When Ag4 Br2 Cl5 (P-1, no. 2) is calculated with r²SCAN+rVV10, the V/N is 25.4 A^3/atom.

We ran HSE06 on Ir1 Nb3 S8 (C2/m, no. 12) and found that its bandgap calculated with spin–orbit coupling (SOC) is 0.00 eV.

We ran r2SCAN on Bi3 Li1 S5 (C2/m, no. 12) and found that its effective electron mass in the b direction is 0.14 m_e, its electron effective mass me* along the a direction is 0.56 m_e and its electron effective mass perpendicular to the ab plane is 8.2 m_e.

We ran r2SCAN on Au5 Cu4 Ta1 (P4/mmm, no. 123) and found that its NN Cu–Au separation is 2.67 Å and its NN Ta–Au separation is 2.87 Å.

When K1 Sb1 Se3 Zn1 (P2_1/m, no. 11) is calculated with r²SCAN+rVV10, the NN Zn–Se separation is 2.46 Å, the NN Sb–Se separation is 2.60 Å and the NN K–Se separation is 3.31 Å.

When Ba2 O6 Pr1 Ru1 (C2/m, no. 12) is calculated with r2SCAN, the NN Ru–O separation is 1.96 Å, the NN Pr–O separation is 2.34 Å and the NN Ba–O separation is 2.77 Å.

When Cu5 F8 (C2/m, no. 12) is calculated with HSE06, the calculated bandgap Eg for a single spin orientation is 4.05 eV.

We ran r2SCAN on As3 Fe2 P1 (Pm, no. 6) and found that its mean atoms-in-molecules (AIM) basin volume for Fe is 10.4 Å³, its mean atoms-in-molecules (AIM) basin volume for As is 16.7 Å³ and its mean atoms-in-molecules (AIM) basin volume for P is 15.6 Å³.

We ran r²SCAN+U on Fe1 O4 Ta1 (C2/m, no. 12) and found that its iron 3d occupation number per atom is 5.6, its Fe 3d-band center vs. VBM (occupied states) is -5.48 eV, its tantalum 5d occupation number per atom is 2.3, its Ta 5d-band center vs. VBM (occupied states) is -3.76 eV, its oxygen 2p occupation number per atom is 5.0 and its O 2p-band center vs. VBM (occupied states) is -2.58 eV.

When Ag1 Cu1 F5 Na1 (P-1, no. 2) is calculated with r²SCAN+U, the NN Cu–F separation is 1.89 Å, the NN Ag–F separation is 2.07 Å and the NN Na–F separation is 2.27 Å.

We ran r2SCAN on double perovskite Sr2InIrO6 and found that its largest local spin moment inside an integration sphere is 0.83 μ_B and its min E(other magnetic orders) − min E(altermagnetic orders) is -10 meV per magnetic atom.

We ran r2SCAN on B1 Be5 Ni6 (Cmmm, no. 65) and found that its imaginary part of the interband dielectric function at 3 eV is 10 and its imaginary part of the interband dielectric function at 5 eV is 5.6.

We ran r2SCAN on Li1 S4 Sc1 Te1 (Imma, no. 74) and found that its NN Li–S separation is 2.43 Å, its NN Sc–S separation is 2.58 Å and its NN Te–S separation is 2.64 Å.

When beta-WB (Cmcm, no. 63) is calculated with r2SCAN, the free-carrier plasma frequency is 7.45 eV, the RMS Fermi velocity is 7.62 ×10⁵ m/s, the ρ·λ is 7.22 ×10⁻¹⁶ Ω m², the lowest plasma frequency ωp is 6.55 eV, the maximum Drude plasma frequency is 8.28 eV and the resistivity × MFP along the best axis is 5.68 ×10⁻¹⁶ Ω m².

When Al1 Ga2 In1 O6 (C2/c, no. 15) is calculated with r2SCAN, the hole effective mass mh* at 22° from [100] is 0.89 m_e, the hole effective mass at 22° from the normal to the ab plane is 6.7 m_e and the effective mass of holes in the b direction is 26 m_e.

We ran r2SCAN on Fe2 Mn1 Ni9 (P4/mmm, no. 123) and found that its mean atoms-in-molecules (AIM) basin volume for Mn is 10.1 Å³, its mean atoms-in-molecules (AIM) basin volume for Fe is 10.1 Å³ and its mean atoms-in-molecules (AIM) basin volume for Ni is 11.3 Å³.

When In2 Mg3 Pd3 (Immm, no. 71) is calculated with r2SCAN, the DOS at EF is 0.32 per eV per atom.

When NbTe3 (P21/m) is calculated with r²SCAN+rVV10, the avg. Bader charge (Nb) is 1.27 e and the avg. Bader charge (Te) is -0.42 e.

We ran r²SCAN+rVV10 on Ce3 K3 Se8 Th1 (R-3m, no. 166) and found that its Th quadrupolar coupling magnitude is 909 MHz and its highest NQR transition frequency for Th is 273 MHz.

When CH4BaN6O4 (P-1, no. 2) is calculated with r²SCAN+rVV10, the NN O–H separation is 0.97 Å, the NN O–N separation is 1.26 Å, the distance between nearest nitrogen atoms is 1.30 Å, the NN C–N separation is 1.34 Å and the NN Ba–O separation is 2.74 Å.

We ran r²SCAN+rVV10 on Cl4 I2 K2 Zr1 (I4/mmm, no. 139) and found that its NN Zr–Cl separation is 2.45 Å, its NN Zr–I separation is 2.89 Å and its NN K–I separation is 3.62 Å.

We ran r2SCAN on S2 Ta3 (Aem2, no. 39) and found that its free-carrier plasma frequency is 0.58 eV, its RMS Fermi velocity is 1.82 ×10⁵ m/s, its ρ·λ is 292 ×10⁻¹⁶ Ω m², its lowest plasma frequency ωp is 0.24 eV, its maximum Drude plasma frequency is 0.72 eV and its resistivity × MFP along the best axis is 203 ×10⁻¹⁶ Ω m².

We ran r²SCAN+rVV10 on F6 In1 Rh1 (C2/m, no. 12) and found that its NN Rh–F separation is 1.97 Å and its NN In–F separation is 2.05 Å.

We ran r²SCAN+U shifted to the HSE06 gap on F5 O1 V2 (P1, no. 1) and found that its direct absorption edge (α = 1 μm⁻¹) is 3.11 eV, its calculated energy difference ΔE (absorption onset minus band gap) is 0.27 eV, its direct absorption edge (α = 10 μm⁻¹) is 3.36 eV, its direct contribution to the absorption coefficient at 589 nm is 0.00 per μm and its theoretical maximum power conversion efficiency of a 0.5 μm thick solar cell from direct absorption is 3.5 %.

We ran r2SCAN on Ba3 C3 N3 Rh1 (P6_3/m, no. 176) and found that its V/N is 21.6 A^3/atom.

We ran r²SCAN+rVV10 on C6H6N4O3Pb (P-1, no. 2) and found that its hydrostatic pressure coefficient of the energy gap is -52.7 meV/GPa, its calculated band-gap deformation potential dE_g/d ln V is 1.15 eV, its calculated volume deformation potential of the minimum direct band gap is 1.25 eV and its bulk modulus of elasticity is 21.7 GPa.

When Cl7 Ga2 Sb1 Te4 (P2_1/c, no. 14) is calculated with r²SCAN + SOC, the hole-band spin splitting is 0.00 meV, the k-linear spin-splitting coefficient of the valence band is 0.00 eV Å, the magnitude of the conduction-band spin splitting is 0.00 meV and the conduction-band spin-splitting coefficient α is 0.00 eV Å.

We ran HSE06 on C7H5BrO2 (C2/c, no. 15) and found that its calculated direct band gap is 4.13 eV and its bandgap calculated with spin–orbit coupling (SOC) is 4.12 eV.

When Al1 Ga1 Zn2 Zr2 (P-6m2, no. 187) is calculated with r2SCAN, the imaginary part of the interband dielectric function at 3 eV is 14 and the imaginary part of the interband dielectric function at 5 eV is 13.

When Lu2 O5 Ti1 (C2/c, no. 15) is calculated with r2SCAN, the second-order elastic constant C11 is 306 GPa, the second-order elastic constant C12 is 138 GPa, the second-order elastic constant C13 is 128 GPa, the second-order elastic constant C22 is 282 GPa, the second-order elastic constant C23 is 78.6 GPa and the second-order elastic constant C33 is 227 GPa.

We ran r2SCAN on BiAuO3 (Cmcm) and found that its NN Au–O separation is 1.98 Å and its NN Bi–O separation is 2.42 Å.

When La5 Mg1 Sc2 (I4mm, no. 107) is calculated with r2SCAN, the CIE 1976 lightness is 87, the CIE a* is 0.00, the b* value is 1 and the C* (CIELAB color) is 1.